| formula | symmetry | functional | result | observed |
|---|---|---|---|---|
| TaNb2Se | P4/nmm, #129 | GGA-PBEsol | volumetric mass density 10.11 g/cm³; E_compound − E_competing phases 10 meV atom⁻¹; DOS(E_F) 0.67 per eV per atom | - |
| WO3 | Pnma | r²SCAN+rVV10 | volumetric mass density 7.86 g/cm³; E_compound − E_competing phases 72 meV atom⁻¹; atomization energy per atom 6.50 eV/atom | WO3 (P21/c): density 7.16 g/cm³, cohesive energy 2439.8 kJ/mol (standard enthalpy of atomisation at 298 K) |
| Zn2In2RhVO9 | Cmcm, #63 | r2SCAN meta-GGA | volumetric mass density 6.39 g/cm³; E_compound − E_competing phases 17 meV atom⁻¹; atomization energy per atom 4.69 eV/atom | - |
| Mg2MnTi3O8 | R-3m | r2SCAN meta-GGA | volumetric mass density 4.07 g/cm³; E_compound − E_competing phases 33 meV atom⁻¹; atomization energy per atom 6.10 eV/atom; DOS(E_F) 0.21 per eV per atom | - |
| Ba8Sc3Sb5O24 | Pm-3m | r2SCAN meta-GGA | volumetric mass density 6.49 g/cm³; E_compound − E_competing phases 23 meV atom⁻¹; atomization energy per atom 5.49 eV/atom | - |
| TiAu3 | Pmmn | GGA-PBEsol | volumetric mass density 16.09 g/cm³; E_compound − E_competing phases 11 meV atom⁻¹; DOS(E_F) 0.65 per eV per atom | - |
| Ba2LaLuGa2O8 | P2_1, #4 | r2SCAN meta-GGA | volumetric mass density 7.05 g/cm³; E_compound − E_competing phases 54 meV atom⁻¹; atomization energy per atom 5.88 eV/atom | - |
| NaAl2GeAs | P3m1, #156 | r²SCAN+rVV10 | volumetric mass density 3.47 g/cm³; E_compound − E_competing phases 10 meV atom⁻¹; atomization energy per atom 3.53 eV/atom | - |